Calculated properties

formula	symmetry	case	theory	remark	result
the aqueous cleavage of the Si-O bond of Si(OH)2F-OSiH3 (a cluster model of SiO2) by acetic acid	-	3 further explicit waters, etchant at 1 mol/L, associative path	ωB97M-V/C-PCM//B3LYP-D4	this method missed its lab check; the change with temperature is unreliable	log10 of the Eyring rate per bond in s⁻¹ (80 °C, 1 mol/L of etchant) -0.4
near-interface Ge dangling bond backed by three Ge, Al2O3 on Ge(001)	-	0.7 Å into the Ge from interface 1, the upper (001) face of Ge against Al2O3, total charge +1, reaction: Ge-H → bare Ge + H in a nearby bond	HSE	one path at one site in one model; the bonds that change differ from those named; an end point may not be fully relaxed; the path dips below its start; not checked against measurements	reaction energy (final less initial state) 0.23 eV
glassy phosphosilicate network of composition Si32P4O74 with 0.125 P atoms per Si	-	reaction Si-O + HF → Si-F + H-O of one molecule with one Si-O bond, one 1.62 Å bond screened for a low transition-state energy, first shell of attacked Si: 4 O, of leaving O: 2 Si at 132° from the bond, before the molecule is introduced	r2SCAN+rVV10	the glass is a bond-switching model	Bader charge of the attacked Si 3.27 e; Bader charge of the leaving O -1.62 e
hexagonal lanthanum(III) oxide	-	N(O), q = 0, S = 1/2, O site (6 × La, mean distance 2.73 Å), ~D3d	PBEsol on HSE06 geometries	-	net spin on all the La atoms 0.04 electrons; net spin on all the N atoms 0.84 electrons; net spin on all the O atoms 0.11 electrons
pristine Ru(0001)	-	reaction MoCl5 → MoCl4* + Cl* at a full inhibitor layer of 3-hexyne (bound by hexyne → C6H9* + ½ H2; 3.2 per nm²), 10 Pa gas pressure, 1.57 nm² cell	transition-state theory on r2SCAN+rVV10	not checked against measurements; an unconfirmed saddle; each molecule is taken to wait as the bound ion; the adsorbed precursor is ionized, so this holds only at about one per cell; with estimated vibrations	Arrhenius activation energy of the reaction from the adsorbed state (400 °C) 0.51 eV; log10 of the prefactor of the reaction from the adsorbed state in s⁻¹ (400 °C) 11.4; log10 of the rate constant of the reaction from the adsorbed state in s⁻¹ (400 °C) 7.6; log10 of the forward rate per site in s⁻¹, ignoring the reverse reaction (400 °C) 4.1
the gas-phase reaction PPhCl2 → PCl2 + Ph	-	-	r2SCAN-D4//PBE0-D3(BJ)	not checked against measurements	bond dissociation enthalpy at 298 K 304.0 kJ/mol
polar orthorhombic (Pca21) ZrO2 with Ta on 3.12% of the cation sites and N on 1.56% of the anion sites	-	no applied stress, one SQS realization with cell contents Zr31TaO63N	LDA	-	mean static permittivity (at fixed strain) 24.9; static permittivity along the long axis a (at fixed strain) 21.5; static permittivity along b (at fixed strain) 27.1; static permittivity along the polar axis c (at fixed strain) 26.0
amorphous InGaZnO4 quenched at 3 K/ps	-	O atom (neighbours In at 2.06 Å (which has 6 O), In at 2.09 Å (5 O), In at 2.13 Å (6 O)), melt-quench model no. 4, without defects, 1 eV smearing, energy calibration from the experimental ZnO peak position	LAK with a full core hole on r2SCAN geometries	not checked against measurements; a learned potential made the glass	peak cross-section of the O K-edge absorption (1st of 3 peaks) 0.82 Mb; peak cross-section of the O K-edge absorption (2nd of 3 peaks) 0.80 Mb; peak cross-section of the O K-edge absorption (3rd of 3 peaks) 0.44 Mb
gas-phase reaction Pd(PMe3)4 → Pd(PMe3)3 + PMe3	-	-	a collision-limit estimate on r2SCAN-D4//PBE0-D3(BJ)	not checked against measurements	log10 of an upper bound on the high-pressure rate constant in s⁻¹ (200 °C) 11.4
the reaction cyclo[CH2CH2CH2CH2CH2]* → cyclo[CH2CH2CH2CH2CH]* + H* on Si-terminated hexagonal MoSi2(10-11)	-	-	harmonic transition-state theory on rev-vdW-DF2	this method missed its lab check on barriers; the barrier may be too low, as DFT didn't follow the whole path	log10 of the forward rate constant in s⁻¹ (200 °C) -1.7; log10 of the forward rate constant in s⁻¹ (300 °C) 0.6; log10 of the forward rate constant in s⁻¹ (400 °C) 2.2; log10 of the backward rate constant in s⁻¹ (300 °C, per site at unit coverages) -1.9; log10 of the reaction probability per collision from the gas (300 °C) -11.7
tetragonal pentamolybdenum trisilicide	I4/mcm, no. 140	exchange of a host Si atom with a neighboring Si vacancy, initial site Si 8h, final site Si 4a, d = 3.79 Å, fractional (Δx, Δy, Δz) = (-0.17, -0.33, 0.25)	RPBE	not checked against measurements	energy barrier 5.31 eV; energy barrier of the reverse jump 4.68 eV
niobium-doped R3m InGaZnO4 with a dopant concentration of 3.1×10²¹ cm⁻³ (25% of the zinc sites)	-	layered Ga/Zn ordering, periodically repeated neutral impurities, r2SCAN lattice of the pure host crystal, spin-orbit coupling not included	HSE06 on r2SCAN geometries	this method missed its lab check	optical effective mass of the electrons 0.613 m_e; unscreened plasma energy 2.63 eV